Formula  Symmetry  System  Theory  Remark  Result
ordered Hf0.75Ti0.25O2  P-43m, No. 215  F-for-O substitution (F_O) (3-fold site), substituted fraction x = 1/16  WC  -  total spin magnetic moment of the cell 1 μ_B; maximum spin magnetic moment on a single atom 0.453 μ_B
ordered Mg0.5Zn0.5O  I-42d, No. 122  Li-for-Zn substitution (Li_Zn), +0.75% equibiaxial strain parallel to (001), Li doping level 12.5%  PBEsol  doubtful: the moment doesn't fit the electron count, so bands are partly filled on this k-mesh  total spin magnetic moment of the cell 0.871 μ_B; maximum spin magnetic moment on a single atom 0.078 μ_B
Mg3MoO6  R3  Au substituting for Mg (site 2 of 3), 4.76% Au  PBEsol+U  -  total spin magnetic moment of the cell 0.999 μ_B; maximum spin magnetic moment on a single atom 0.416 μ_B
V3Al  Pm-3n, No. 223  Ir-for-Al substitution (Ir_Al), substituted fraction x = 1/8  PBEsol  doubtful  total spin magnetic moment of the cell 0.002 μ_B
Ca7CuPt2O12  C2, No. 5  N-for-O substitution (N_O) (site 3 of 6), substituted fraction x = 1/24  AK13  doubtful: the moment doesn't fit the electron count, so bands are partly filled on this k-mesh  total spin magnetic moment of the cell 1.995 μ_B; maximum spin magnetic moment on a single atom 0.648 μ_B
ordered AlP0.125As0.625Sb0.25  Cm, No. 8  neutral missing Al atom (v_Al) (site 3 of 8), 32 atoms/cell  LDA  doubtful  total spin magnetic moment of the cell 1.047 μ_B
Sr2SnO4  Cmce, No. 64  Bi-for-Sn substitution (Bi_Sn), substituted fraction x = 1/4  WC  -  total spin magnetic moment of the cell 0.980 μ_B; maximum spin magnetic moment on a single atom 0.189 μ_B
YGaAl6N8  P-42m, No. 111  neutral missing N atom (v_N) (next to 3 Al and 1 Ga), 32 atoms/cell  LDA  doubtful: the moment doesn't fit the electron count, so bands are partly filled on this k-mesh  total spin magnetic moment of the cell 0.556 μ_B; maximum spin magnetic moment on a single atom 0.153 μ_B